Calculated properties

We ran LDA on r2SCAN geometries on the antiphase boundary on (110) in ZnTe in F-43m (after sliding sideways from the ideal structure, with 2×10²⁰ free electrons per cm³) (remark: not checked against measurements) and found that its fault energy is 1051 mJ/m².
We ran r2SCAN-D4//ωB97X-D3(BJ) on the gas-phase dissociative ionization e⁻ + Ru(CO)(PMe3) → Ru(PMe3) + CO⁺ + 2 e⁻ (remark: not checked against measurements; a ground state's spin is unsure) and found that its thermochemical threshold energy at 0 K is 16.64 eV.
When the gas-phase protolysis Ru(C2H5)Cp(CO)2 + N2H4 → Ru(NH2NH)Cp(CO)2 + C2H6 is calculated with PW6B95-D3(BJ)//ωB97X-D3(BJ) (remark: the same calculation in ωB97M-V missed its lab check on transition metals' reaction enthalpies), the reaction enthalpy at 298 K is 4.0 kJ/mol.
We ran rev-vdW-DF2 on the elementary step MoO(N(CH₃)₂)* → Mo(N(CH₃)₂)* + O* over Mo(111) and found that its Mo-O distance in the transition state (breaking bond) is 2.96 Å, its magnitude of the transition state's imaginary frequency (rigid slab) is 96 cm-1, its net Bader charge on the adsorbate in the transition state is -1.26 e and its zero-point correction to the forward barrier is -0.02 eV.
When a wurtzite Al₀.₆₇Sc₀.₃₃N(0001) thin-film capacitor with its top and bottom Pt(111) electrodes shorted together (8 cation planes thick, ordered alloy with zigzag chains of the rarer cation, fcc Pt strained to fit the film, abrupt single-domain model, with 1/3 N removed and 1/3 O added for each outermost cation at its top interface, polarized away from the top interface) is calculated with PBEsol with a finer k-mesh on r2SCAN+rVV10 geometries (remark: not checked against measurements; includes any change in the interface's reconstruction), the energy change from the stoichiometric interface (relative to N2 and O2 at 0 K, uncorrected) is -3.46 eV per N replaced.
We ran r2SCAN with semicore states on an O atom (bonded to 1 In, 1 Ga and 2 Zn at 1.84 to 2.38 Å) (the higher in coupling of 2 such) in amorphous 1:1:4 indium-gallium-zinc oxide (melt-quench model no. 2, without defects) (remark: such values missed their lab check; a learned potential made the glass) and found that its quadrupole coupling C_Q of ¹⁷O is 3.49 MHz.
We ran rev-vdW-DF2//r2SCAN+rVV10 on SiI4 adsorbed on α-cristobalite SiO2(101) with 2.4 OSiMe3 and 2.4 OH per nm² (coverage 0.61 per nm², intact) (remark: not checked against measurements; distant slab atoms move, so it may depend on the cell's size; one of several forms of this termination) and found that its adsorption energy (negative if bound) is -0.45 eV.
We ran LAK on r2SCAN geometries on an O atom (bonded to 3 Ga; 3.15 Å from the defect) at interstitial H (charge -1; as a hydroxyl; nearest metals Ga at 2.4 Å, Zn at 2.6 Å, Zn at 2.6 Å, In at 2.8 Å and Ga at 2.9 Å) in amorphous 2:2:1 indium-gallium-zinc oxide (remark: such values missed their lab check; a learned potential made the glass; it may ionize in a larger cell; metals trap two of the electrons, and in HSE06 such forms are almost never as stable as charge +1) and found that its quadrupole coupling C_Q of ¹⁷O is 4.41 MHz.
We ran PBEsol on rescaled r2SCAN geometries on boron trapped by the nickel vacancy in NiSi in Pnma, orthorhombic (4 Si and 1 Ni around B, counting Ni vacancy formation relative to pure Ni, B supplied by B₂H₆ with loss of H₂) (remark: not checked against measurements) and found that its solution energy (without zero-point energy) is 3.12 eV and its solution energy (with zero-point energy from r2SCAN) is 2.79 eV.
We ran rev-vdW-DF2 on a single O adatom on bare tetragonal W2N(001), of the β-Mo2N type (remark: not checked against measurements; the surface is metastable, as it has a lower form) and found that its adsorption energy from the free atom (negative if bound) is -6.724 eV.
We ran PBEsol on ScCu₂Si₂ in I4/mmm, tetragonal (remark: not checked against measurements) and found that its product ρλ of resistivity and mean free path (constant mean free path, along a) is 18.0 ×10⁻¹⁶ Ω m², its product ρλ of resistivity and mean free path (constant mean free path, along c) is 17.4 ×10⁻¹⁶ Ω m² and its product ρλ of resistivity and mean free path (constant mean free path, averaged over directions) is 17.8 ×10⁻¹⁶ Ω m².
When polar orthorhombic (Pca21) Hf0.5Zr0.5O2 with Sc on 12.5% of the cation sites and compensating vacancies on 3.12% of the O sites (stress-free, one quasi-random Hf14Zr14Sc4O62 cell) is calculated with PBEsol (remark: not checked against measurements), the Hill bulk modulus is 200 GPa and the Hill shear modulus is 83 GPa.
When the etch step Br2(g) → Br (on 1 O and 2 Sr) + Br (on 2 Sr) (Br2 breaking its Br-Br bond) on tetragonal SrTiO₃(001) (clean, SrO-terminated) (cell area 1.21 nm²) is calculated with HSE06-D3(BJ)//r2SCAN+rVV10 (remark: not checked against measurements), the activation barrier (from the start of the path) is -0.01 eV, the transition-state energy (relative to the separated reactants) is -1.89 eV, the reverse barrier is 0.17 eV and the overall barrier (largest rise from any state to a later one) is 0.00 eV.
We ran r2SCAN+rVV10 on the reaction MoO2Cl2 → MoOCl* + O* + Cl* (in which further bonds part too) on clean Ru(0001) (supercell area of 1.01 nm²) (remark: not checked against measurements; other bonds change too) and found that its reaction energy (from the separated reactants to the adsorbed products) is -3.70 eV.
When a gallium atom occupying a silicon lattice site in 4H-SiC in P6₃mc, hexagonal (4H polytype, charge 0, spin 1/2, on the hexagonal site of Si, about C1 symmetry, nucleus: C with 3 Si at 1.85 to 1.87 Å and 1 Ga at 2.06 Å, with the most spin) is calculated with HSE06, the principal ¹³C hyperfine value (smallest in size) is -3.44 MHz, the principal ¹³C hyperfine value (middle in size) is -3.55 MHz, the principal ¹³C hyperfine value (largest in size) is 61.0 MHz and the core-polarization part of the isotropic ¹³C hyperfine coupling is -25.0 MHz.
When w-AlN:Lu with Lu at 33.3% of cation sites ((0001) thin film under -1% biaxial strain, one quasirandom Al₃₂Lu₁₆N₄₈ supercell) is calculated with r²SCAN (remark: not checked against measurements), the lattice constant a is 3.283 Å and the lattice constant c is 5.180 Å.